| Crystal | Symmetry | Case | Method | Remark | Result |
|---|---|---|---|---|---|
| SiO$_{2}$/Al$_{0.25}$Ga$_{0.75}$N (polar faces) | - | N atom (bonded to 1 Al at 1.81 Å and 3 Ga at 1.92 to 2.02 Å; 2.0 Å from the defect's centre; 1.5 Å into the Al0.25Ga0.75N from the interface at the metal face (0001) of Al0.25Ga0.75N) at a Ga dangling bond (backed by three N) (charge 0; spin moment 1 μB; 0.5 Å into the Al0.25Ga0.75N from the interface at the metal face (0001) of Al0.25Ga0.75N) in a stack | HSE06 ΔSCF | atoms' shifts narrowly missed their lab check; one small model of the interface; the mean of any spin-split line | N 1s binding energy shift with respect to the same atom without the defect -0.16 eV |
| Si$_{3}$N$_{4}$-on-silicon system with (001) substrate orientation | - | N atom (bonded to 3 Si at 1.74 to 1.78 Å; 4.3 Å from the defect's centre; 4.5 Å into the amorphous Si3N4 from the interface) at an N vacancy (charge +1; 1.6 Å into the amorphous Si3N4 from the interface) in a stack | HSE06 ΔSCF | atoms' shifts narrowly missed their lab check; one small model of the interface | N 1s CLS vs. mean BE inside defect-free a-Si$_{3}$N$_{4}$ 0.37 eV |
| pristine Mo(110) | - | N atom (in C10H24N3W; bonded to C and W, and to 2 Mo of the surface) of reacted W(NtBu)2(NMe2)2 (split into C10H24N3W (on Mo) and C2H6N (on Mo)), surface coverage 0.65 nm⁻² | r2SCAN ΔSCF on r2SCAN+rVV10 geometries | not checked against measurements; other products may be lower | core-level N 1s binding-energy shift (relative to N bonded to C and W in gaseous W(NtBu)2(NMe2)2, after adding the adsorbate-free surface's work function) 0.21 eV; initial-state part of the N 1s shift (relative to N bonded to C and W in gaseous W(NtBu)2(NMe2)2, after adding the adsorbate-free surface's work function) 2.32 eV; final-state (screening) part of the N 1s shift (relative to N bonded to C and W in gaseous W(NtBu)2(NMe2)2, after adding the adsorbate-free surface's work function) -2.11 eV |
| fully NH-covered TiN(111), with NH on the N sites that continue the bulk lattice | - | N atom (in C7H13N2Ti; bonded to 2 H and Ti; accepting an H bond from N, donating an H bond to N) of the adsorbed product of the step N-Ti(C5H5)(NMe2)2* + NH3 → N-Ti(C5H5)(NH2)(NMe2)* + HNMe2 (earlier: TiCp(NMe2)3 binds at N-H and loses NMe2 as HNMe2), surface coverage 1.08 nm⁻² | r2SCAN ΔSCF on r2SCAN+rVV10 geometries | not checked against measurements; an idealized termination; the product may have lower forms; the hole is probably overscreened in this small cell | work-function-corrected N 1s binding energy shift vs. N with 3 bonded H neighbours in NH$_{3}$ vapour (Φ of the adsorbate-free surface added) -4.90 eV; final-state (FS) term of the N 1s CLS (ref. N bound to 3 H in NH$_{3}$ gas, adsorbate-free surface WF added) -4.02 eV |
| bare amorphous InGaZnO4 | - | N atom (in C8H24N4Ta; bonded to 2 C and Ta; N-C 1.45 to 1.46 Å, N-Ta 2.00 Å; one of 2 alike) of the adsorbed product of the step Ta(NMe2)5 → Ta(NMe2)4* + NMe2*, coverage 0.86 per nm² | PBEsol ΔSCF on r2SCAN+rVV10 geometries | not checked against measurements; one small patch, and a learned potential made the glass; the product may have lower forms | core-level N 1s binding-energy shift relative to N bonded to 2 C and Ta in gaseous Ta(NMe2)5, a mean over 5 such atoms 0.97 eV |
| α-cristobalite SiO2(101) with 4.9 single silanols per nm² | - | N atom (in C4H13N2O3Si; bonded to 2 C and Si; accepting an H bond from O) of the adsorbed product of the step O-SiH(NMe2)2* + O3 → O-Si(NMe2)2(OOOH)* (earlier: SiH(NMe2)3 binds at O-H and loses NMe2 as HNMe2), coverage 0.61 per nm² | r2SCAN ΔSCF on r2SCAN+rVV10 geometries | not checked against measurements; the product may have lower forms | ΔE$_{B}$(N 1s) relative to gas-phase 3DMAS (N bound to 2 C and Si) 0.86 eV; initial-state term of the nitrogen 1s core-level shift (CLS), taking nitrogen bonded to 2 C and Si in an isolated SiH[N(CH₃)₂]₃ molecule as zero 1.58 eV; ΔE$_{FS}$, final-state part of the N 1s CLS referenced to N bound to 2 C and Si in gaseous HSi(NMe2)3 -0.72 eV |
| F-terminated monoclinic HfO$_{2}$(001) (7.6 bridging F/nm²) | - | N atom (bonded to 2 C and Hf) of intact adsorbed HfCp(NMe2)3, surface coverage 0.95 nm⁻² | r2SCAN ΔSCF on r2SCAN+rVV10 geometries | not checked against measurements; one of several forms of this termination; the surface is metastable, as it has a lower form | N 1s binding-energy shift relative to gas-phase HfCp(NMe2)3 (N bonded to 2 C and Hf), averaged over 3 atoms of this kind 0.50 eV; ΔBE_initial(N 1s) vs. N bonded to 2 C and Hf in gas-phase HfCp(NMe2)3, 3-atom mean 1.55 eV; ΔE$_{FS}$, final-state part of the N 1s CLS referenced to N bound to 2 C and Hf in gaseous CpHf(NMe2)3, mean of 3 such atoms -1.05 eV |
| (0001)-oriented β-Si$_{3}$N$_{4}$ with surface concentrations of 6.0 × 10¹⁴ NH$_{2}$/cm² and 6.0 × 10¹⁴ NH/cm² | - | N atom (in C12H29N3Ta; bonded to C and Ta) of the adsorbed product of the step N-H* + Ta(NtBu)(NEt2)3 → N-Ta(NtBu)(NEt2)2* + HNEt2, surface coverage 0.67 nm⁻² | HSE06 ΔSCF on r2SCAN+rVV10 geometries | not checked against measurements; the product may have lower forms | core-level N 1s binding-energy shift (relative to N bonded to C and Ta in gaseous Ta(NtBu)(NEt2)3) -0.79 eV |
| GaN(10$\bar{1}$0) slab with each top Ga terminated by a single NH$_{2}$ and each top N by a single H | - | N atom (in CH5GaN; bonded to 2 H and Ga; accepting 2 H bonds from N) of the adsorbed product of the step N-GaMe2* + NH3 → N-GaMe(NH2)* + CH4 (earlier: GaMe3 binds at N-H and loses Me as CH4), surface coverage 1.01 nm⁻² | PBEsol ΔSCF on r2SCAN+rVV10 geometries | not checked against measurements; the product may have lower forms | N 1s binding energy shift relative to N bonded to 3 H in gas-phase NH$_{3}$ -3.45 eV |
| Si$_{4}$O$_{5}$N$_{2}$-on-silicon system with (001) substrate orientation | - | N atom (bonded to 3 Si at 1.70 to 1.72 Å; 4.7 Å from the defect's centre; 3.7 Å into the amorphous Si4O5N2 from the other interface) at interstitial H (charge -1; 4.2 Å into the amorphous Si4O5N2 from the interface) in a stack | r2SCAN ΔSCF on HSE06 geometries | atoms' shifts narrowly missed their lab check; one small model of the interface | N 1s CLS vs. mean BE inside defect-free a-Si$_{4}$O$_{5}$N$_{2}$ -0.32 eV |
| hydroxylated monoclinic ZrO2(-111), with 4.5 bridging OH per nm² | - | N atom (bonded to N and C) of intact adsorbed benzotriazole, coverage 0.75 per nm² | PBEsol ΔSCF on r2SCAN+rVV10 geometries | not checked against measurements; at best metastable, as a reacted form is lower; a bond of the surface opens | core-level N 1s binding-energy shift (relative to N bonded to N and C in gaseous benzotriazole) -0.79 eV |
| hydroxylated anatase TiO$_{2}$(001) surface (4.7 terminal OH/nm²) | - | N atom (bonded to 2 C, and to Ti of the surface) of intact adsorbed imidazole, surface coverage 0.78 nm⁻² | HSE06 ΔSCF on r2SCAN+rVV10 geometries | not checked against measurements; the real surface's full reconstruction is left out | core-level N 1s binding-energy shift (relative to N bonded to 2 C in gaseous imidazole) 0.73 eV |
| clean Ge(100)-p(2×2) with buckled dimers | - | N atom (bonded to 3 Si, and to Ge of the surface) of intact adsorbed trisilylamine, surface coverage 0.78 nm⁻² | r2SCAN ΔSCF on r2SCAN+rVV10 geometries | not checked against measurements; at best metastable, as a reacted form is lower | N 1s binding energy shift relative to N bonded to 3 Si in gas-phase SiH$_{3}$(NSi$_{2}$H$_{6}$) -0.30 eV; N 1s XPS shift due to initial-state effects, relative to N with 3 bonded Si neighbors in SiH$_{3}$(NSi$_{2}$H$_{6}$) vapor 2.01 eV; N 1s core-level shift minus its initial-state part, relative to N bonded to 3 Si in gas-phase SiH$_{3}$(NSi$_{2}$H$_{6}$) -2.31 eV |
| pristine Cu(100) | - | N atom (bonded to 2 C and Si, and to Cu of the surface; one of 2 alike) of intact adsorbed SiMe2(NMe2)2, surface coverage 0.99 nm⁻² | RPBE ΔSCF on r2SCAN+rVV10 geometries | not checked against measurements; the hole is probably overscreened in this small cell | work-function-corrected N 1s BE shift (adsorbate-free surface Φ added) relative to N bonded to 2 C and Si in gas-phase Me2Si(NMe2)2 0.43 eV |
| MgO | #225 | complex formed by oxygen-site nitrogen and oxygen-site fluorine, charge 0, atom: N with 6 Mg at 2.04 to 2.08 Å, part of the defect | HSE06 ΔSCF on r2SCAN geometries | such values missed their lab check | N 1s binding energy minus that of nitrogen substituting for oxygen in charge state -1 0.56 eV |
| H/Ru(0001) (1 ML, fcc hollow) | - | N atom (bonded to 2 C and Si) of intact adsorbed SiH3(NEt2), surface coverage 0.99 nm⁻² | PBEsol ΔSCF on r2SCAN+rVV10 geometries | not checked against measurements | core-level N 1s binding-energy shift (relative to N bonded to 2 C and Si in gaseous SiH3(NEt2), after adding the adsorbate-free surface's work function) -0.76 eV |
| Al$_{2}$O$_{3}$-covered GaN(0001) | - | N atom (bonded to 3 Ga at 1.84 Å; 2.1 Å from the defect's centre; 6.1 Å into the GaN from the interface at the N face (000-1) of GaN) at a Ga vacancy (charge -3; 6.1 Å into the GaN from the interface at the Ga face (0001) of GaN) in a stack | PBEsol ΔSCF on HSE06 geometries | atoms' shifts narrowly missed their lab check; one small model of the interface; the glass has partly ordered | N 1s binding energy shift with respect to the same atom without the defect -2.39 eV; initial-state component of the N 1s CLS vs. the same atom in the defect-free cell -2.45 eV; N 1s ΔBE, final-state part (with defect minus without, same atom) 0.06 eV |
| hydroxylated wurtzite ZnO(0001) (5.6 bridging OH/nm²) | - | N atom (in C7H19N2Sn; bonded to 2 C and Sn, and to Zn of the surface; one of 2 alike) of the adsorbed product of the step O-H* + Sn(iPr)(NMe2)3 → O-Sn(iPr)(NMe2)2* + HNMe2, surface coverage 0.92 nm⁻² | r2SCAN ΔSCF on r2SCAN+rVV10 geometries | not checked against measurements; the slab has an unscreened polarization field; the product may have lower forms | core-level N 1s binding-energy shift (relative to N bonded to 2 C and Sn in gaseous Sn(iPr)(NMe2)3) -1.72 eV; initial-state part of the N 1s shift (relative to N bonded to 2 C and Sn in gaseous Sn(iPr)(NMe2)3) -0.47 eV; final-state (screening) part of the N 1s shift (relative to N bonded to 2 C and Sn in gaseous Sn(iPr)(NMe2)3) -1.25 eV |
| Si$_{3}$N$_{4}$/GaN (polar faces) | - | N atom (bonded to 2 Si at 1.73 to 1.74 Å and 1 Ga at 1.88 Å; 2.9 Å from the defect's centre; 1.1 Å into the amorphous Si3N4 from the interface at the Ga face (0001) of GaN) at an N dangling bond (backed by two Si and one Ga) (charge -1; 1.3 Å into the amorphous Si3N4 from the interface at the Ga face (0001) of GaN) in a stack | r2SCAN ΔSCF on HSE06 geometries | atoms' shifts narrowly missed their lab check; one small model of the interface; includes this model's interface dipole | N 1s BE shift (reference: mean line position inside defect-free GaN) -1.00 eV |
| F/Si(100)-(2×1) (1 ML, one F per dimer atom) | - | N atom (in C8H24N4Zr; bonded to 2 C and Zr, and to Si of the surface; one of 2 alike) of reacted Zr(NMe2)4 (split into C4H12F2N2Zr (with F2 from the slab, with no bond to the surface) and 2 × C2H6N (on Si)), surface coverage 0.85 nm⁻² | PBEsol ΔSCF on r2SCAN+rVV10 geometries | not checked against measurements; other products may be lower | nitrogen 1s binding energy minus that of nitrogen bonded to 2 carbon atoms and one zirconium atom in gaseous Zr(NMe2)4 1.51 eV |
| wurtzite AlN | - | complex formed by aluminum-site gallium and aluminum-site boron, charge 0, atom: N with 1 B at 1.67 Å, 2 Al at 1.93 Å and 1 Ga at 1.99 Å, 1.7 Å from the defect | HSE06 ΔSCF on r2SCAN geometries | such values missed their lab check | N 1s core-level shift relative to the perfect crystal 0.35 eV |
| OH-terminated β-Ga$_{2}$O$_{3}$(010) with 5.8 terminal and 5.8 bridging hydroxyls per nm² | - | N atom (in C9H17N2Zr; bonded to 2 C and Zr) of the adsorbed product of the step O-H* + ZrCp(NMe2)3 → O-Zr(C5H5)(NMe2)2* + HNMe2, surface coverage 0.73 nm⁻² | HSE06 ΔSCF on r2SCAN+rVV10 geometries | not checked against measurements; the product may have lower forms | nitrogen 1s core-level binding-energy shift relative to gas-phase CpZr(NMe2)3 N bonded to 2 C and Zr, averaged over 3 atoms -0.33 eV |
| hydroxylated hexagonal La2O3(0001), with 10.0 OH per nm² | - | N atom (in C7H11NZr; bonded to 2 C and Zr; accepting an H bond from O) of the adsorbed product of the step O-H* + O-Zr(C5H5)(NMe2)2* → (O)2Zr(C5H5)(NMe2)* + HNMe2 (earlier: ZrCp(NMe2)3 binds at O-H and loses NMe2 as HNMe2), coverage 0.83 per nm² | PBEsol ΔSCF on r2SCAN+rVV10 geometries | not checked against measurements; one of several forms of this termination; the surface is metastable, as it has a lower form; the product may have lower forms; a little less sure, as it converged slowly | nitrogen 1s core-level binding-energy shift relative to gas-phase CpZr(NMe2)3 N bonded to 2 C and Zr, averaged over 3 atoms -1.86 eV |
| SiO$_{2}$ over Si$_{3}$N$_{4}$ | - | N atom (bonded to 1 N at 1.51 Å and 2 Si at 1.72 to 1.82 Å; 2.6 Å from the defect's centre; 3.5 Å into the amorphous Si3N4 from the interface) at interstitial O (charge 0; 2.4 Å into the amorphous Si3N4 from the interface) in a stack | r2SCAN ΔSCF on HSE06 geometries | atoms' shifts narrowly missed their lab check; one small model of the interface; atoms move off their sites | N 1s binding energy shift with respect to the same atom without the defect 0.85 eV |
| bare Ta(110) | - | N atom (bonded to 2 C and Si, and to Ta of the surface) of intact adsorbed SiMe3(NMe2), coverage 0.81 per nm² | RPBE ΔSCF on r2SCAN+rVV10 geometries | not checked against measurements | core-level N 1s binding-energy shift (relative to N bonded to 2 C and Si in gaseous SiMe3(NMe2), after adding the adsorbate-free surface's work function) 0.67 eV |
| monoclinic ZrO2(010) between TiN(001) electrodes with 5.5 more O per nm² | - | N atom (bonded to 5 Ti at 2.00 to 2.33 Å; 2.9 Å from the defect's centre; in the electrode's outer plane) at interstitial Cl (2.3 Å into the monoclinic ZrO2(010) from the electrode's outer plane) in a stack | r2SCAN ΔSCF | atoms' shifts narrowly missed their lab check; one small model of the interface | N 1s binding energy shift with respect to the same atom without the defect -0.23 eV |
| h-BN | P63/mmc | Mg on B's site next to N on B's site, at the measured lattice, charge +1, atom: N with 2 B at 1.37 to 1.39 Å and 1 Mg at 1.88 Å, 1.6 Å from the defect | HSE06 ΔSCF on r2SCAN geometries | such values missed their lab check | N 1s core-level shift relative to the perfect crystal -1.84 eV |
| SiO2 on the polar faces of GaN | - | N atom (bonded to 1 Si at 1.77 Å and 3 Ga at 1.98 to 2.04 Å; bonded to the added Si; 1.4 Å into the GaN from the interface at the Ga face (0001) of GaN) at a Ga dangling bond (backed by three N) with Si in place of the Ga (charge +1; spin moment 1 μB; 0.8 Å into the GaN from the interface at the Ga face (0001) of GaN) in a stack | r2SCAN ΔSCF on HSE06 geometries | atoms' shifts narrowly missed their lab check; one small model of the interface; the mean of any spin-split line | N 1s BE shift (reference: mean line position inside defect-free GaN) 0.64 eV |
| clean (001)-oriented C54 TiSi$_{2}$ surface | - | N atom (bonded to 2 C and Si) of intact adsorbed SiH3(NiPr2), surface coverage 0.64 nm⁻² | r2SCAN ΔSCF on r2SCAN+rVV10 geometries | not checked against measurements; the thin slab distorts; the surface is metastable, as it has a lower form; a bond of the surface opens | ΔBE(N 1s) vs. N bonded to 2 C and Si in SiH$_{3}$(NiPr$_{2}$)(g) (adsorbate-free surface work function added) -1.88 eV; initial-state part of the N 1s shift (relative to N bonded to 2 C and Si in gaseous SiH3(NiPr2), after adding the adsorbate-free surface's work function) 0.17 eV; final-state (screening) part of the N 1s shift (relative to N bonded to 2 C and Si in gaseous SiH3(NiPr2), after adding the adsorbate-free surface's work function) -2.05 eV |
| Al2SiO5 on GaN(0001) | - | N atom (bonded to 3 Ga at 1.85 to 1.86 Å; 0.0 Å from the defect's centre; 1.1 Å into the GaN from the interface at the N face (000-1) of GaN) at an N dangling bond (backed by three Ga) (charge -1; 1.1 Å into the GaN from the interface at the N face (000-1) of GaN) in a stack | PBEsol ΔSCF on HSE06 geometries | atoms' shifts narrowly missed their lab check; one small model of the interface | N 1s BE shift (reference: mean line position inside defect-free GaN) -1.59 eV; nitrogen 1s chemical shift excluding final-state screening, referred to the average photoemission line inside the GaN without the defect -1.69 eV; final-state contribution to the N 1s binding-energy shift relative to the mean line inside defect-free GaN 0.10 eV |